Computed values

- TiVZn$_4$ (P4/mmm, no. 123): PET-OMat-S (machine-learned potential) cell volume per atom 14.5 Å³/atom
- FeNi$_6$ (I4/mmm, no. 139): DFT-r2SCAN formation energy -0.03 eV atom⁻¹
- ordered Hf$_{0.5}$Zr$_{0.25}$Ti$_{0.25}$N (R$\bar{3}$m, no. 166), (11$\bar{2}$0) surface, 6.3 Å thick film: rev-vdW-DF2 (remark: doubtful) DOS within ~0.2 eV of E$_F$ 0.542 states/eV per atom
- MnAu$_3$, (0001)-cut slab, ≈9 Å thick, Au → Cu substitution at the outermost Au sites: DFT-HSE06 (remark: doubtful) DOS within ~0.2 eV of E$_F$ 0.302 states/eV per atom, spin polarisation in the vicinity of the Fermi level 1.39 %
- NiZnAs (P4/nmm): DFT-r2SCAN DOS within ~0.2 eV of E$_F$ 0.428 states/eV per atom
- wurtzite MgTe, Cr$_{\mathrm{Mg}}$, 1 in every 18 substituted: DFT-HSE06 unit-cell parameter a 4.588 Å, c-axis length 7.392 Å, ⟨d$_{NN}$⟩ (dopant site, 4-fold coordination) 2.765 Å, lattice volume change on a per-atom basis -0.260 %
- Hf$_4$RuZn$_3$ (P4/mmm, no. 123), (110) surface, 9.2 Å thick film: DFT-PBEsol E$_{surf}$ 1.97 J m-2
- Hf$_3$Ti$_3$VN$_7$ (R3m, no. 160): DFT-r2SCAN DOS within ~0.4 eV of E$_F$ 0.429 states/eV per atom
- LiHg$_2$GaTe$_4$ (I$\bar{4}$2m, no. 121): DFT-r2SCAN cell volume per atom 32.7 Å³/atom
- Sr$_2$CdAs$_2$ (Cmc2$_1$, no. 36), (100) surface, 8.8 Å thick film: PBEsol+D3(BJ) ionization potential 3.75 eV
- Ca$_3$Mg$_2$Cu$_2$P$_4$ (P$\bar{3}$m1, no. 164), neutral Ca$_{\mathrm{Mg}}$, periodic cell with 33 atoms: DFT-r2SCAN calculated largest energy gap near the Fermi level 0.563 eV, calculated gap between the highest occupied and lowest unoccupied levels 0.563 eV
- Ca$_6$MoO$_8$ (Fm$\bar{3}$m, no. 225), neutral V$_{\mathrm{O}}$ (6-fold site), periodic cell with 30 atoms: DFT-HSE06 DOS within ~0.4 eV of E$_F$ 0.087 states/eV per atom, spin polarisation in the vicinity of the Fermi level 72.99 %, total spin moment per cell 4 μ_B, largest local magnetic moment (spin contribution) 1.309 μ_B
- Hf$_2$CuGe (P2$_1$/m, no. 11), (001) surface, 14.0 Å thick film: HSEsol DOS within ~0.2 eV of E$_F$ 0.548 states/eV per atom
- InAlSe$_3$ (Cc, no. 9), Ti$_{\mathrm{In}}$, 1 in every 6 substituted: DD-r²SCANH calculated gap between the highest occupied and lowest unoccupied levels 2.192 eV, total spin moment per cell 1 μ_B, largest local magnetic moment (spin contribution) 0.891 μ_B
- Ti4TaCo5 (P4/mmm), (110) surface, 8.2 Å film: DFT-r2SCAN (remark: doubtful) net magnetization 0.25 μB/atom
- RuOsTe$_4$ (P2/m, no. 10), (110) surface, 9.6 Å thick film: SG4 electron affinity 4.25 eV